DFT results

monoclinic ZrO$_{2}$ (space group P2$_{1}$/c), silver-for-zirconium substitution, charge +2, spin 1/2, about C1 symmetry, nucleus: Zr with 7 O at 2.03 to 2.28 Å, 2.17 Å from the atom with the most spin by DD-PBE0 on HSE06 geometries (remark: a lower, rearranged state exists) → C$_{Q}$(⁹¹Zr) -22.1 MHz, Voronoi atomic spin population ρ -0.013 electrons